First-principles data

We ran r²SCAN+U on SrCeTi2O6 (No. 121) and found that its strontium 4d density of states at the Fermi energy per eV per strontium atom is 0.018, its cerium 5d density of states at the Fermi energy per eV per cerium atom is 0.054, its cerium 4f density of states at the Fermi energy per eV per cerium atom is 0.18, its titanium 3d density of states at the Fermi energy per eV per titanium atom is 0.85 and its oxygen 2p density of states at the Fermi energy per eV per oxygen atom is 0.032.

When La6RuAu2O (P21/c) is calculated with DFT-r2SCAN, the lanthanum 5d density of states at the Fermi energy per eV per lanthanum atom is 0.91, the lanthanum 4f density of states at the Fermi energy per eV per lanthanum atom is 0.096, the ruthenium 4d density of states at the Fermi energy per eV per ruthenium atom is 0.25, the gold 5d density of states at the Fermi energy per eV per gold atom is 0.059 and the oxygen 2p density of states at the Fermi energy per eV per oxygen atom is 0.050.